First-principles data

[GFN1-xTB (tight binding)] In2Al3P5 (R3m) (remark: without LO-TO splitting): highest zone-center phonon frequency = 403 cm⁻¹
[r2SCAN meta-GGA] W2Ti2S3Te5 (P3m1, #156) (remark: doubtful: it includes the strain energy of another functional's geometry): formation energy = -0.59 eV per atom
[DFT (PBEsol)] TaPt6Pb (Cmmm, #65), Cmmm ordering: formation energy = -0.35 eV per atom
[HSE06+D3] SO2Cl2 (Fdd2): longest distance from O to its first shell of neighbours = 1.408 Å